Computed values

Compound  Symmetry  Theory  Result
lithium calcium arsenide (LiCaAs)  Pnma, No. 62  Boltzmann equation in r2SCAN  coherence fraction κC/(κP + κC) at 300 K from r2SCAN BTE calculations 3.00 %; max/min LTC anisotropy at 300 K (DFT-r2SCAN + BTE) 1.54; lowest principal lattice thermal conductivity at 300 K from the phonon Boltzmann equation with r2SCAN force constants 4.04 W/(m·K); mean relative phonon linewidth at 300 K (BTE, r2SCAN) 1.40 %; BTE-calculated mean phonon thermal conductivity κph at 300 K using the r²SCAN functional 5.30 W/(m·K)
B32 NaIn  -  DFT-r2SCAN  E_f -0.25 eV/atom